DFT results

Calculations on Ta(CH3O)3 adsorbed on Si-terminated TaSi2(10-12) with rev-vdW-DF2 (remark: the surface itself rearranges) yield a shortest adsorbate-to-substrate Ta–Si bond distance of 2.59 Å, a shortest Ta_ads–Ta_surf distance of 2.96 Å, a shortest adsorbate-to-substrate O–Ta bond distance of 2.17 Å, a length of the longest Ta-O bond within the adsorbed species of 2.10 Å and a length of the longest C-O bond within the adsorbed species of 1.44 Å.